Simulation summary

1. Y-doped wurtzite GaN with Y on 33.3% of cation sites, +3% biaxially strained (0001) film, disorder represented by a single Ga32Y16N48 SQS, concerted polarization flip through the flat-layered hexagonal structure: PBEsol (remark: not checked against measurements) transition-state energy for polarization switching, relative to the initial polar state 199.1 meV per formula unit, energy of the polarization-reversed state with respect to the starting state, for a fixed dopant arrangement -0.2 meV per formula unit
2. gas-phase dissociative ionization e⁻ + Ta(O)H(OiPr)2 → TaO(OiPr)2⁺ + H + 2 e⁻: r²SCAN-D4//ωB97X-D3(BJ) (remark: not checked against measurements) thermochemical reaction threshold ΔE(0 K) 10.34 eV
3. monoclinic HfO2 (space group P21/c), C on Hf's site, charge -4, C relaxed off the site, like an interstitial beside a vacancy, no free-carrier scattering, 1e20 defects/cm³: HSE06 (partly with r²SCAN force constants) + T-matrix and Boltzmann transport (remark: the same calculation in r2SCAN missed its lab check on dopants that give free carriers; the host's anharmonic force constants fit less well than usual) average mass-only phonon-defect scattering rate at 1.5 THz 0.84 ns⁻¹, average mass-only phonon-defect scattering rate at 2 THz 2.5 ns⁻¹, average mass-only phonon-defect scattering rate at 3 THz 14 ns⁻¹, average mass-only phonon-defect scattering rate at 4 THz 38 ns⁻¹, average mass-only phonon-defect scattering rate at 6 THz 53 ns⁻¹, average mass-only phonon-defect scattering rate at 8 THz 17 ns⁻¹
4. gas-phase reaction Ir(MeCp)(chd) + H2O → Ir(OH)(chd) + MeCpH, chd: 1,3-cyclohexadiene: PBE0-D3(BJ) (remark: not checked against measurements) enthalpy change of the reaction at 298 K 188.8 kJ mol⁻¹, ΔS_rxn at 298 K and 1 bar 44 J/(mol K)